First-principles data

At the DFT-PBEsol level, Mo₂VNbB₄ [Amm2] shows a computed energy band gap of 0.00 eV.
At the vdW-DF-C09 level, a (101̄1)-oriented surface of Sb₃Te₂ [R3̄m] (10.9 Å film) shows a computed energy band gap of 0.00 eV.
According to rVV10, an atomically thin sheet of VTiHfSe₆ [Cm] (1 layer) has a computed energy band gap of 0.00 eV.
At the DFT-r2SCAN level, the (10-10) surface of YAgAl [P-62m] (18.6 Å film) shows a computed energy band gap of 0.00 eV.
According to DFT-PBEsol, the (010) surface of Ta3W3Mo2 [Immm] (11.3 Å film) has a computed energy band gap of 0.00 eV.
At the DFT-r2SCAN level, a (110)-oriented surface of IrRuO₄ [I4₁md] (4.5 Å film) shows a computed energy band gap of 0.00 eV.
At the DFT-HSE06 level, Zn₃Hg₂S₃Te₂ [Cm] shows a computed energy band gap of 0.00 eV.
At the optB86b-vdW level, a (100)-oriented surface of BPSe₄ [I4̄] (11.2 Å film) shows a computed energy band gap of 1.22 eV.
At the r2SCAN+D3(BJ) level, Nb₂YO₆ [C2/m] shows a computed energy band gap of 0.00 eV.
At the vdW-DF level, a (100)-oriented surface of NiTiSi₂ [P4/nmm] (10.7 Å film) shows a computed energy band gap of 0.00 eV.
At the vdW-DF2 level, a (112̄0) slab of GaZnTi (about 8 Å thick) shows a computed energy band gap of 0.00 eV.
At the DFT-HSE06 level, a (112̄0)-oriented surface of La₅NS₄ [R3̄m] (6.0 Å film) shows a computed energy band gap of 0.00 eV.
At the DFT-HSE06 level, a (010)-oriented surface of Zn₂CaRb₂Se₄ [C2/m] (4.1 Å film) shows a computed energy band gap of 3.13 eV.
According to DFT-PBEsol, a (001)-oriented surface of CsTeSe₃ [P2₁/c] (13.1 Å film) has a computed energy band gap of 0.44 eV.
According to DFT-r2SCAN, RhZr₃N [Cmcm] has a computed energy band gap of 0.00 eV.
According to DFT-HSE06, WZrMn₂O₈ [Cmmm] (remark: not the ground state) has a computed energy band gap of 2.50 eV.